First-principles data

Within r2SCAN-L, the I_Te defect in tetragonal SSnTe (space group I41md) (1-in-8 replacement) is found to have an electronic density of states near the Fermi level (within about 0.4 eV) of 0.296 states/eV per atom.
Within hybrid DFT (HSE06), the Cd_In defect in orthorhombic CaInZn (space group Pnma) (1-in-8 replacement) is found to have an electronic density of states near the Fermi level (within about 0.4 eV) of 0.346 states/eV per atom.
The Fe_Si^{×} defect (next to 1 Fe, 6 Mn and 6 Si) in rhombohedral FeMn3Si4 (space group R3) (32-atom host supercell) was studied in DFT (r2SCAN), where its electronic density of states near the Fermi level (within about 0.4 eV) equals 0.449 states/eV per atom, its spin polarization P close to the Fermi level equals -31.05 %, its total magnetic moment per cell equals 34.4 μB and its maximum local spin moment equals 2.941 μB.
tetragonal Fe2NiPt (space group P4/mmm) was studied in MS1, where its electronic density of states near the Fermi level (within about 0.4 eV) equals 0.612 states/eV per atom, its spin polarization P close to the Fermi level equals -37.53 % and its maximum local spin moment equals 2.928 μB.
Within hybrid DFT (HSE06), C54 TiSi2 (space group Fddd) is found to have an electronic density of states near the Fermi level (within about 0.4 eV) of 0.282 states/eV per atom.
The La_Ti defect (site 6 of 6) in Magnéli phase O9Ti5 (1-in-10 replacement) was studied in r2SCAN+D3(BJ)-ATM, where its electronic density of states near the Fermi level (within about 0.4 eV) equals 0.411 states/eV per atom, its spin polarization P close to the Fermi level equals 54.75 %, its total magnetic moment per cell equals 2.959 μB and its maximum local spin moment equals 0.429 μB.
hexagonal PtSSc6Se (space group P-6) was studied in MS0, where its electronic density of states near the Fermi level (within about 0.4 eV) equals 0.964 states/eV per atom and its ΔE_mix vs. P-62m Sc6PtSe2 and P-62m Sc6PtS2 equals 1.895 meV per atom.
A neutral Ga vacancy (3-fold site) in SrGa6 (space group P4/mmm) (28-atom cell) was studied in DFT (PBEsol), where its electronic density of states near the Fermi level (within about 0.4 eV) equals 0.321 states/eV per atom.
Within rSCAN, rhombohedral Ge11Sn3 (space group R3m) is found to have an electronic density of states near the Fermi level (within about 0.4 eV) of 0.046 states/eV per atom.
The As_In defect in L12 InPt3 (1-in-8 replacement) was studied in SOGGA11, where its electronic density of states near the Fermi level (within about 0.4 eV) equals 0.640 states/eV per atom.
The Sn_Ru defect (next to 8 Ru and 6 Si) in orthorhombic Ru5Si3 (space group Pbam) (1-in-20 replacement) was studied in SCAN, where its electronic density of states near the Fermi level (within about 0.4 eV) equals 0.555 states/eV per atom.
hexagonal AsCuZn (space group P63mc) was studied in r2SCAN+SOC, where its electronic density of states near the Fermi level (within about 0.4 eV) equals 0.073 states/eV per atom.
tetragonal IrNiTaZn (space group I-4m2) was studied in r2SCAN+rVV10, where its electronic density of states near the Fermi level (within about 0.4 eV) equals 0.452 states/eV per atom.
Sr4Pd8BiSb3 (space group Fmm2) was studied in r2SCAN+SOC, where its electronic density of states near the Fermi level (within about 0.4 eV) equals 0.419 states/eV per atom.
Within DFT (r2SCAN), the Co_Rh defect in hexagonal Rh3W (space group P63/mmc) (1-in-18 replacement) is found to have an electronic density of states near the Fermi level (within about 0.4 eV) of 0.634 states/eV per atom and a spin polarization P close to the Fermi level of 1.01 %.
Within rev-vdW-DF2, the V_Al^{×} defect in tetragonal AlTaY (space group P4/nmm) (24-atom host supercell) is found to have an electronic density of states near the Fermi level (within about 0.4 eV) of 0.995 states/eV per atom.